{"compound": "zero-bias junction of w-Al₀.₆₇Sc₀.₃₃N(0001) with Ir-terminated IrAl(001) on both sides", "system": "8 cation planes thick, ordered alloy with zigzag chains of the rarer cation, CsCl-type IrAl strained to fit the film, abrupt single-domain model, at the interface that the polarization points away from", "method": "r2SCAN+rVV10", "remark": "not checked against measurements; the electrode is strained by up to 5.7%", "number of contacts from film N to electrode Ir, normalized by interface area [per nm²]": 12.1, "shortest N(film)–Ir(electrode) distance [angstrom]": 2.04, "mean interfacial bond length between film N and electrode Ir [angstrom]": 2.14, "number of contacts from film Sc to electrode Ir, normalized by interface area [per nm²]": 12.1, "shortest Sc(film)–Ir(electrode) distance [angstrom]": 2.69, "mean interfacial bond length between film Sc and electrode Ir [angstrom]": 3.10}